DFT results

Ga3BP4 (P-4m2), Sn substituting for Ga (site 2 of 2), 1 in 12 by RS-DDH (remark: doubtful) -> calculated widest DOS gap near the Fermi level E$_F$ 1.072 eV, net magnetic moment of the simulation cell (spin only) 0.000 μB, largest on-site spin moment 0.000 μB